{"compound": "Au at the Cu(111)/β-Si₃N₄(0001) coincidence interface", "system": "lowest-energy site, one solute atom per 0.50 nm², 9:1 surface unit cell match, twist angle 0°, Si₃N₄ strain -0.3% and -0.3%", "method": "r²SCAN", "remark": "an idealized interface, with no sites tried inside the Si3N4", "d_min(Au-Cu) at the Au solute [Å]": 2.55, "d_min(Au-N) at the Au solute [Å]": 3.48, "QTAIM charge of the Au solute [e]": -0.51, "Hirshfeld-projected local moment on the Au impurity atom [Bohr magnetons]": 0.00, "Voronoi volume VV of solute Au [Å³]": 14.2}